We ran r²SCAN, for the best-conducting or the mean polarisation on rhombohedral Ti$_2$CN in R$\bar{3}$m, rhombohedral (remark: above a zero of ε1 at 1.71 eV that is too damped to count) and found that its energy of the lowest plasmon for the best-conducting or the mean polarisation is 12.21 eV.